Computed values

Compound, Space group, Case, Theory, Remark, Result
ordered Ta₀.₅Nb₀.₅P, P4/mmm, -, LDA, doubtful, density of electronic states g(E) within roughly 0.2 eV on either side of the Fermi level 0.672 states/eV per atom; mean Fermi velocity ⟨vF⟩ 6.272 10⁵ m/s
BaZrTe3, P63/mmc, -, GGA-PBE, -, density of electronic states g(E) within roughly 0.2 eV on either side of the Fermi level 0.393 states/eV per atom
alpha-lanthanum dicarbide, -, under an applied pressure of 6 GPa, GGA-PBE, -, density of electronic states g(E) within roughly 0.2 eV on either side of the Fermi level 0.326 states/eV per atom; mean Fermi velocity ⟨vF⟩ 7.458 10⁵ m/s; directionally averaged bare plasma frequency 5.858 eV; unscreened plasma energy in the basal plane 5.418 eV; Drude plasma frequency for light polarized along c 6.652 eV; ρ0λ averaged over transport directions 12.02 10⁻¹⁶ Ω m²
ordered Sn₀.₅Ge₀.₂₅Si₀.₂₅, R3m, -, r2SCAN+rVV10, -, density of electronic states g(E) within roughly 0.2 eV on either side of the Fermi level 0.149 states/eV per atom